r2SCAN+rVV10 predicts that AgS2O6F2 (silver(II) fluorosulfate) (No. 2) has a K/G of 2.00, a compressional wave velocity of 3.19 km/s, a transverse elastic wave velocity vt of 1.75 km/s, a Debye velocity of 1.95 km/s, a Debye temperature TD of 240 K and a minimum lattice thermal conductivity of 0.64 W/m·K.
r2SCAN predicts that CsMgPdF6 (No. 74) has a splitting between the top valence band and the next same-spin band of 0.00 eV.
r2SCAN gives Sc6Ag5Al (No. 65) a mean Bader effective charge QB of Sc of 1.52 e, a mean Bader effective charge QB of Ag of -1.57 e and a mean Bader effective charge QB of Al of -1.27 e.
r2SCAN+rVV10 gives PtPb3Bi (P42/mnm) a spectral width of the hyperbolic regime of 0.00 eV and an average interband contribution to Im(ε) in the 800–2500 nm range of 66.
r2SCAN gives Ba2Mg4GeSi3 (P-4m2) a barium electric field gradient (Vzz) of 3.43 ×10²¹ V/m², an asymmetry parameter of the electric field gradient at Ba of 0.09, a modulus of the barium nuclear quadrupole coupling e²Qq/h of 19.6 MHz, a max. NQR freq. (Ba) of 9.81 MHz, a germanium electric field gradient (Vzz) of -19.7 ×10²¹ V/m² and an asymmetry parameter of the electric field gradient at Ge of 0.00.
r2SCAN gives TlTa3O6(SeO3)2 (No. 164) a pressure derivative of the band gap of 18.2 meV/GPa, a calculated band gap volume deformation potential of -0.83 eV, a calculated slope of the minimum direct gap vs. ln(V/V0) of -0.73 eV and a bulk modulus of 45.8 GPa.
HSE06 gives MgMn2(BO3)2 (R-3) a calculated minimum vertical gap between the valence and conduction bands of 5.10 eV.
r2SCAN predicts that GdNi5 (No. 191) has a mean Bader effective charge QB of Gd of 1.56 e and a mean Bader effective charge QB of Ni of -0.31 e.
HSE06 gives La2Bi2O7 (No. 4) a calculated minimum vertical gap between the valence and conduction bands of 1.44 eV, a calculated SOC-corrected band gap of 1.46 eV and a calculated direct gap Eg,dir with spin-orbit coupling included of 1.48 eV.
r2SCAN predicts that ScTiGe (No. 139) has a formation energy from the elements of -0.8 eV/atom.
HSE06 predicts that Li4Ba2SrAs4 (No. 71) has a calculated bandgap energy of 0.6 eV.
r2SCAN predicts that Hf2Ir5Ga (No. 55) has a number of electrons in occupied 5d states per Hf atom of 3.0, an occupied Hf 5d band center relative to the Fermi level of -3.69 eV, a number of electrons in occupied 5d states per Ir atom of 7.9, an occupied Ir 5d band center relative to the Fermi level of -3.18 eV, a number of electrons in occupied 4s states per Ga atom of 1.1 and an occupied Ga 4s band center relative to the Fermi level of -7.78 eV.
r2SCAN gives GeO2 (germania) (No. 119) an in-plane (ab) electron effective mass of 0.52 m_e and an electron effective mass along [001] of 0.53 m_e.
r2SCAN predicts that ZrTi2Ga2 (No. 127) (remark: With all its spins parallel, the crystal lies 24 meV per spin above this order in r2SCAN, which is far less than in the model. So its spins don't follow the model, and none of these values can be relied on) has an average spin moment per Ti atom including induced moments of 1.16 μB.
r2SCAN predicts that MoGa12Al6 (R-3) has an optical absorption per unit volume of a small spherical particle in water between 400 and 700 nm of 7.9 μm²/μm³ and an optical absorption per unit volume of a small spherical particle in water between 700 and 1350 nm of 2.6 μm²/μm³.
r2SCAN+U predicts that SrCoOsO6 (No. 149) has a calculated minimum vertical gap between the valence and conduction bands of 0.67 eV and a calculated SOC-corrected band gap of 0.52 eV.
r2SCAN gives LuPt2Cu3 (No. 160) a L* of 83, an a* of -4, a b* value of 8 and a CIE 1976 a,b chroma of 9.
r2SCAN gives Nb2V4Ga3C3 (C2/c) a Bader volume averaged over Nb sites of 13.5 Å^3, a Bader volume averaged over V sites of 9.4 Å^3, a Bader volume averaged over Ga sites of 17.9 Å^3 and a Bader volume averaged over C sites of 10.7 Å^3.
r2SCAN predicts that Cu4O(SeO3)3 (No. 2) has a stiffness matrix element C44 of 14.9 GPa, a stiffness matrix element C55 of 21.1 GPa, a stiffness matrix element C66 of 17.8 GPa, a stiffness matrix element C14 of -0.4 GPa, a stiffness matrix element C15 of 0.1 GPa and a stiffness matrix element C16 of -7.5 GPa.
r2SCAN gives CsAuGa2 (No. 63) a DOS at EF with SOC of 0.47 per eV per atom.
r2SCAN gives YScIn (P63/mmc) a local magnetic moment on Y of 0.28 μB, a local magnetic moment on Sc of 0.28 μB and a local magnetic moment on In of -0.05 μB.
r2SCAN+rVV10 predicts that Np2H2I3Cl (No. 156) has a mean Bader effective charge QB of Np of 1.81 e, a mean Bader effective charge QB of H of -0.60 e, a mean Bader effective charge QB of I of -0.57 e and a mean Bader effective charge QB of Cl of -0.71 e.
r2SCAN+rVV10 gives RbBaPaSe4 (No. 107) a mean energy of the filled protactinium 5f states measured from the valence band edge of -1.33 eV, a number of electrons in occupied 4p states per Se atom of 4.7 and a mean energy of the filled selenium 4p states measured from the valence band edge of -1.76 eV.
r2SCAN gives Zn4MnSe4S (Imm2) a number of electrons in occupied 3p states per S atom of 5.2 and a mean energy of the filled sulfur 3p states measured from the valence band edge of -2.99 eV.